DFT results

Tl-substituted 4H-SiC (P63mc, 2.78% of C atoms replaced, dopant density 1.3×10²¹ cm⁻³), uncharged dopants in a regular array, each on a hexagonal site next to 4 silicon atoms, r2SCAN lattice as before doping, 3m symmetry at the dopant, SOC ignored by HSE06 on r2SCAN geometries (remark: not checked against measurements; another form is close in energy, and other methods may prefer it) → calculated mean energy of the third-lowest minority-spin impurity band in the gap (above the valence band edge) 2.62 eV, calculated bottom of the third-lowest minority-spin impurity band in the gap (above the valence band edge) 2.52 eV, calculated top of the third-lowest minority-spin impurity band in the gap (above the valence band edge) 2.86 eV, filling of the third-lowest minority-spin impurity band in the gap 25 %, share on Tl of the third-lowest minority-spin impurity band in the gap 30 %, share on Tl's neighbors of the third-lowest minority-spin impurity band in the gap 26 %